First-principles data

| formula | symmetry | case | functional | remark | result | expt. |
|---|---|---|---|---|---|---|
| In4P3As | R3m | - | DFT-PBEsol | - | atomic volume 26.1 Å3/atom | - |
| arsenic trisulfide | - | 2D sheet | DFT-HSE06 | - | IP 6.26 eV | - |
| MoNbS3Se | Pm | - | GFN1-xTB (tight binding) | - | mean density of states in a window of roughly ±0.2 eV centred on EF 0.785 states/eV per atom; GH 29.52 GPa; Young's modulus (Voigt–Reuss–Hill average) 75.69 GPa; polycrystalline Poisson's ratio ν (Hill average) 0.282 | - |
| Ni2PCl | P-4m2 | - | DFT-PBE | - | atomic volume 15.9 Å3/atom | - |
| Pb6S5Se | P-3m1 | - | DFT-PBE | - | formation energy -0.56 eV/atom | - |
| K3TaNb2O9 | Amm2 | (100) biaxial strain, ε = +4.5% | DFT-r2SCAN | - | atomic volume 13.8 Å3/atom | - |
| SrSnMoO6 | P312 | using the CaSnMoO6 cell parameters | DFT-PBEsol | - | nearest-neighbor distance averaged over all atoms 1.987 Å; ⟨dNN⟩ (Sr site, 6-fold coordination) 2.450 Å | - |
| Ge9Si5 | R3m | (0001) biaxial strain, ε = -0.8% | DFT-PBE | - | atomic volume 22.3 Å3/atom | - |
| Al2AsSb | P3m1 | -3% biaxial strain in the (0001) plane, other dimensions held | PET-OMat-S (machine-learned potential) | - | strain energy 22.28 meV per atom; mean in-plane stress σ∥ (positive = tensile) -4.694 GPa | - |
| alpha-germanium telluride | - | (0001) biaxial strain, ε = +1% | DFT-PBEsol | - | strain energy 1.490 meV per atom; mean in-plane stress σ∥ (positive = tensile) 1.002 GPa | - |
| platinum | Fm-3m | - | vdW-DF2 | - | K0 151 GPa | bulk modulus 277 GPa (298 K) |
| TaMoS4 | P-6m2 | - | PBE+D3(BJ) | without LO-TO splitting | maximum zone-center phonon frequency (no LO-TO splitting) 448 cm^-1 | - |
| W3GeSi5 | Cm | ε_[010] = +1.5%, uniaxial | PET-OMAD-S (machine-learned potential) | - | strain energy 3.774 meV per atom; axial stress under uniaxial loading (tensile positive) 5.852 GPa | - |
| BaZrGa6 | P4/mmm | - | DFT-PBE | - | formation energy -0.25 eV/atom | - |
| cadmium indate | Imma | +1.5% biaxial strain parallel to (001), zero out-of-plane strain | DFT-PBEsol | doubtful | strain energy 5.288 meV per atom | - |
| Li4SrN2 | I41/amd | - | DFT-PBEsol | - | formation energy -0.51 eV/atom | - |